First-principles data

Calculations on monoclinic HfMo3O6 (P2/m) with DFT (r2SCAN) yield a density of 7.59 g/cm3, an energy relative to competing phases of 104 meV per atom, a cohesive energy per atom of 6.33 eV/atom and a density of states at the Fermi energy of 0.11 per eV per atom.

With DFT (r2SCAN), we obtain for trigonal TaPt2B (P-3m1) a density of 18.21 g/cm3, an energy relative to competing phases of 75 meV per atom, a cohesive energy per atom of 7.02 eV/atom and a density of states at the Fermi energy of 0.40 per eV per atom.

With DFT (r2SCAN), we obtain for cubic Cs3RbGeSi3 (P-43n) a density of 3.43 g/cm3, an energy relative to competing phases of 6 meV per atom and a cohesive energy per atom of 2.77 eV/atom.

With r²SCAN+rVV10, we obtain for orthorhombic Rh2RuTe6 (Pnnm) a density of 8.41 g/cm3, an energy relative to competing phases of 44 meV per atom, a cohesive energy per atom of 4.12 eV/atom and a density of states at the Fermi energy of 0.58 per eV per atom.

Calculations on tetragonal CoGeS3 (P4_2/mnm) with DFT (r2SCAN) yield a density of 3.43 g/cm3, an energy relative to competing phases of 26 meV per atom and a cohesive energy per atom of 3.93 eV/atom.

With r²SCAN+rVV10, we obtain for orthorhombic RhPtInSb (Pmn2_1) a density of 11.69 g/cm3, an energy relative to competing phases of 57 meV per atom, a cohesive energy per atom of 4.86 eV/atom and a density of states at the Fermi energy of 0.24 per eV per atom.

Calculations on orthorhombic Ba2ScInSe5 (Cmc2_1) with DFT (r2SCAN) yield a density of 5.21 g/cm3 and a cohesive energy per atom of 4.42 eV/atom.

Calculations on hexagonal zinc arsenide (Zn3As2) (P6_3mc) (no spin) with r²SCAN+rVV10 yield a density of 5.75 g/cm3, a cohesive energy per atom of 2.39 eV/atom and a density of states at the Fermi energy of 0.08 per eV per atom. As measured, Zn3As2 (phase not stated) has a density of 5.53 g/cm³ (300 K).